Formula, Theory, E − E_start [eV]
"Si: silicon with 1 F, 3 Si and 1 H added, in charge state +2, structure 421228", PBEsol, 0.00
"HfO2: monoclinic HfO2 with 1 C and 4 H added, in charge state +2, structure d2ddad", PBEsol, -0.30
"MoSe2: monolayer MoSe2 with 1 F, 1 Mo and 1 O added, and 1 Se removed, structure 80d7d1", PBEsol, -5.99
"low quartz (SiO₂) incorporating an additional 1 O and 1 H (defect charge +1, geometry 447210)", PBEsol, -0.26